With r²SCAN+rVV10, we obtain for a (0001) slab of Ir$_{2}$Os$_{4}$La$_{3}$ (P$\bar{3}$m1, trigonal) a surface energy σ of 1.8 J/m^2. Calculations on a (10$\bar{1}$4) slab of CdMgS$_{2}$ (R32, rhombohedral) with r2SCAN meta-GGA yield a surface energy σ of 0.4 J/m^2. With r²SCAN+D4, we obtain for Li$_{2}$H$_{4}$SeO$_{6}$ (C2/m, monoclinic) a bulk modulus B$_{0}$ of 57 GPa. With r2SCAN meta-GGA, we obtain for the (100) surface of kesterite Cu2ZnGeS4 (I-4) a surface energy σ of 0.8 J/m^2. Calculations on ThTeS (P4/nmm, tetragonal) with r2SCAN meta-GGA yield a ρ of 7.94 g/cc, a signed distance to the hull of all other phases (positive above) of 7 meV/atom and an E$_{coh}$ per atom of 5.67 eV per atom. With r2SCAN meta-GGA, we obtain for Cu$_{3}$TmI$_{3}$Cl$_{3}$ (C2/m, monoclinic) a rigidity modulus of 6 GPa and a Young's modulus (Y) of 16 GPa. Calculations on Ga$_{2}$La$_{3}$Se$_{7}$ (P2$_{1}$, monoclinic) with r²SCAN+rVV10 yield a ρ of 5.86 g/cc, a signed distance to the hull of all other phases (positive above) of 0 meV/atom and an E$_{coh}$ per atom of 4.87 eV per atom. With DFT-LDA, we obtain for Cu$_{4}$NdP$_{2}$ (Pnnm, orthorhombic) (remark: 4f moments left out) a total magnetic moment per atom of 0.0 μB/atom. Calculations on Ni2VRe2SbO14 (P3) with r²SCAN+U+rVV10 yield a bulk modulus B$_{0}$ of 62 GPa. Calculations on TmTi31C32 (C2/m) (compare: mixture) with RPBE (remark: 4f levels left out) yield a V$_{RPBE}$ of 10.50 A^3/atom and a RPBE enthalpy of formation ΔH$_{f}$ at 0 K of -0.740 eV per atom. Calculations on LaCo5Si3 (Cmcm) with r2SCAN meta-GGA yield a ρ of 6.80 g/cc, a signed distance to the hull of all other phases (positive above) of 20 meV/atom, an E$_{coh}$ per atom of 5.08 eV per atom and a density of states at the Fermi level of 0.40 per eV per atom. With r2SCAN meta-GGA, we obtain for PmB6 (Pm-3m) a formation enthalpy of -0.5 eV per atom. Calculations on LiAgZn14 (Amm2) with r2SCAN meta-GGA yield a ρ of 7.51 g/cc, a signed distance to the hull of all other phases (positive above) of 36 meV/atom, an E$_{coh}$ per atom of 1.60 eV per atom and a density of states at the Fermi level of 0.19 per eV per atom. With DFT (PBEsol), we obtain for FeScP (Pnma, orthorhombic) (compare: mixture) a GGA-PBEsol atomic volume of 13.25 A^3/atom, a PBEsol formation energy of -1.164 eV per atom and a largest atomic magnetic moment calculated with the PBEsol functional of 0.00 μ_B. With r²SCAN+rVV10, we obtain for ZrHfInLiS$_{6}$ (C2, monoclinic) a rigidity modulus of 25 GPa and a Young's modulus (Y) of 61 GPa. With r²SCAN+rVV10, we obtain for Sn$_{15}$CsTe$_{15}$I (P1, triclinic) a rigidity modulus of 17 GPa and a Young's modulus (Y) of 44 GPa. Calculations on a (103) slab of Pd$_{5}$Ni (P4/mmm, tetragonal) with r2SCAN meta-GGA yield a work function φ of 5.0 eV. With r²SCAN+U, scaled to measurement, we obtain for ScZnLiO$_{3}$ (Pnma, orthorhombic) a r²SCAN+U emission energy E$_{em}$ of Mn²⁺ of 1.61 eV. With r2SCAN meta-GGA, we obtain for Ti$_{4}$Hg$_{2}$Mg$_{6}$O$_{7}$ (P$\bar{3}$m1, trigonal) a formation enthalpy of -2.2 eV per atom. With r²SCAN+U, we obtain for MoCrGaO$_{6}$ (P4$_{2}$nm, tetragonal) a bulk modulus B$_{0}$ of 222 GPa. With r2SCAN meta-GGA, we obtain for the (110) surface of LiPd2Al (Fm-3m) a surface energy σ of 1.3 J/m^2. Calculations on AgCs$_{2}$SbTe$_{4}$ (Fddd, orthorhombic) with r2SCAN meta-GGA yield a volume of 42 A^3/atom. Calculations on Nb$_{2}$C (R$\bar{3}$m, rhombohedral) with r2SCAN meta-GGA yield a total magnetic moment per atom of 0.0 μB/atom. Calculations on TcRaO$_{3}$ (P6$_{3}$/mmc, hexagonal) with r2SCAN meta-GGA yield a volume of 14 A^3/atom. Calculations on a (110) slab of WLi$_{2}$O$_{4}$ (Fd$\bar{3}$m, cubic) with r2SCAN meta-GGA yield a surface energy σ of 0.6 J/m^2. Calculations on a (110) slab of ZrBaO$_{2}$Te (P4mm, tetragonal) with r2SCAN meta-GGA yield an IP of 5.0 eV. Calculations on HgF2·H2O (P21/m) with r²SCAN+rVV10 yield a rigidity modulus of 15 GPa and a Young's modulus (Y) of 41 GPa. With r2SCAN meta-GGA, we obtain for IrSi$_{2}$ (C2/m, monoclinic) a formation enthalpy of -0.6 eV per atom. With r2SCAN meta-GGA, we obtain for AlTe (C2/m, monoclinic) an ion-clamped dielectric constant (r²SCAN) of 7.08. Calculations on Cu2Ti3O7 (P21/c) with r2SCAN meta-GGA yield a ρ of 4.20 g/cc, a signed distance to the hull of all other phases (positive above) of 66 meV/atom and an E$_{coh}$ per atom of 6.03 eV per atom. With HSE06+D3, we obtain for ZnCuAgSiTe$_{4}$ (I$\bar{4}$, tetragonal) a formation enthalpy of -0.2 eV per atom. Calculations on the (12-1) surface of Ca2AgTaO6 (P21/m) with r2SCAN meta-GGA yield a surface energy σ of 1.0 J/m^2.